Computed values

Fe2Ga2S5 (P-3m1), scheme: MBD-FI, parts: layers / HSE06+TS (on r2SCAN+rVV10's structures) / exfoliation energy per unit area (HSE06+TS-vdW): 23.4 meV/Å²